Simulation summary

At the r2SCAN level, tetragonal rubidium silver germanide RbAgGe2 [P4/mmm, tetragonal] shows a ΔH_f of 0.37 eV atom⁻¹.
According to LDA, monoclinic YIn2SbTe6 [Pm, monoclinic] has a ΔH_f of -0.50 eV atom⁻¹.
According to r2SCAN+SOC, tetragonal ordered Ti0.5Zr0.5Cu [P4mm, tetragonal] has a ΔH_f of -0.12 eV atom⁻¹.
At the LDA level, cubic IrCd2 intermetallic [Fm-3m, cubic] shows a ΔH_f of 0.35 eV atom⁻¹.
According to rVV10, trigonal HfSTe [P3m1, trigonal] has a ΔH_f of -1.21 eV atom⁻¹.
According to PBEsol, orthorhombic IrCuGaAl intermetallic [Cmme, orthorhombic] has a ΔH_f of -0.53 eV atom⁻¹.
At the SOGGA level, TaAg2 [Cmcm] shows a ΔH_f of 0.38 eV atom⁻¹.
According to WC, cubic HfNbAl4 intermetallic [F-43m, cubic] has a ΔH_f of -0.36 eV atom⁻¹.
According to PBEsol, tetragonal Li5CuO2Te [P4/mmm, tetragonal] has a ΔH_f of -1.32 eV atom⁻¹.
According to PBEsol, tetragonal SrSn2 intermetallic [I4_1/amd, tetragonal] has a ΔH_f of -0.49 eV atom⁻¹.
At the rVV10 level, monoclinic W2VS3Se3 [Cm, monoclinic] shows a ΔH_f of -0.71 eV atom⁻¹.
According to r2SCAN, monoclinic ordered Mg0.5Zn0.5SnTe2 [C2/m, monoclinic] has a ΔH_f of -0.40 eV atom⁻¹.
At the PET-OMat-S (machine-learned potential) level, tetragonal BeAg2SiSe4 [I-4, tetragonal] shows a ΔH_f of -0.40 eV atom⁻¹.
According to r2SCAN, Cd3HgS2Se2 [P3m1] has a ΔH_f of -0.66 eV atom⁻¹.
At the HSE06 level, cubic HfRuIrGa intermetallic [F-43m, cubic] (remark: doubtful: it includes the strain energy of another functional's geometry) shows a ΔH_f of -1.05 eV atom⁻¹.
At the LDA level, AgIn3As2S2 [P-4m2] shows a ΔH_f of -0.34 eV atom⁻¹.
According to HSE06, WMoSi2C4 [P3m1] has a ΔH_f of 0.23 eV atom⁻¹.
At the r2SCAN level, BaZr2As2 [I4/mmm] shows a ΔH_f of -1.10 eV atom⁻¹.
At the HSE06 level, tetragonal Hf2IrPtCu2Al2 [P-4m2, tetragonal] (remark: doubtful: it includes the strain energy of another functional's geometry) shows a ΔH_f of -0.81 eV atom⁻¹.
According to HSE06, Pb7SnSe8 [Fm-3m] has a ΔH_f of -0.58 eV atom⁻¹.
At the PBEsol+D3(BJ) level, tetragonal ordered NaBr0.2I0.8 [I4/mmm, tetragonal] shows a ΔH_f of -1.76 eV atom⁻¹.
According to TM, tetragonal LaRuGeN [P4/nmm, tetragonal] has a ΔH_f of -0.86 eV atom⁻¹.
According to HSE06, tetragonal WNi3Zn2 intermetallic [P4/mmm, tetragonal] has a ΔH_f of -0.10 eV atom⁻¹.
According to HSE06, monoclinic CdZn2Se2S [Cc, monoclinic] has a ΔH_f of -0.85 eV atom⁻¹.
At the PBEsol level, trigonal Mg3Pd4In2 intermetallic [P-3m1, trigonal] shows a ΔH_f of -0.61 eV atom⁻¹.
According to r2SCAN+D3(BJ), rhombohedral magnesium zinc telluride Mg3Zn4Te7 [R3m, rhombohedral] (remark: doubtful: it includes the strain energy of another functional's geometry) has a ΔH_f of -0.73 eV atom⁻¹.
According to PBEsol, monoclinic barium nickel silicide BaNi2Si2 [C2/m, monoclinic] has a ΔH_f of -0.60 eV atom⁻¹.
At the PBEsol level, cubic NbCd3 intermetallic [Pm-3m, cubic] shows a ΔH_f of 0.10 eV atom⁻¹.
According to MS2, tetragonal NbRh2Cu intermetallic [P4/mmm, tetragonal] (remark: doubtful: it includes the strain energy of another functional's geometry) has a ΔH_f of -0.39 eV atom⁻¹.
According to PET-MAD-S 1.6 (machine-learned potential), tetragonal cadmium mercury telluride CdHg2Te3 [I-4m2, tetragonal] has a ΔH_f of -0.34 eV atom⁻¹.
According to SG4, rhombohedral Au2CuSn intermetallic [R3m, rhombohedral] has a ΔH_f of -0.05 eV atom⁻¹.
According to SevenNet-l3i5+D3(BJ) (machine-learned potential), trigonal yttrium bismuth copper oxide YBiCu2O4 [P-3m1, trigonal] (superlattice with 1/1 periodicity) has a ΔH_f of -1.60 eV atom⁻¹.